DFT results

formula; method; remark; result
glassy ZnWGaOx (Zn:W:Ga = 69:17:14); r²SCAN+rVV10; a learned potential made the glass; "c_v (harmonic, 500 K) 0.497 J g⁻¹ K⁻¹; c_v (harmonic, 600 K) 0.513 J g⁻¹ K⁻¹"
glassy TiZrAlOx (Ti:Zr:Al = 56:35:9); r²SCAN+rVV10; a learned potential made the glass; "high-frequency dielectric constant 5.02; static dielectric constant (electronic + ionic) 23.7"
glassy SiBZnOx (Si:B:Zn = 51:25:24); r²SCAN+rVV10; "a learned potential made the glass; the cells have voids"; "high-frequency dielectric constant 2.40; static dielectric constant (electronic + ionic) 5.25"
amorphous Si82La13Al5 oxynitride with 19% N; r2SCAN; a learned potential made the glass; formation energy per atom -2.615 eV per atom